DFT results

the gas-phase reaction YCl → Y + Cl | PBE0-D3(BJ) | r(Y-Cl), leaving ligand, reactant geometry: 2.382 Å | sum of Wiberg-Mayer bond orders to the leaving ligand: 1.13 | inverse compliance constant of the breaking bond: 207 N/m | q_Bader(LG), reactant (LG = leaving group): -0.73 e | bond snapping energy (electronic, unrelaxed fragments): 509 kJ/mol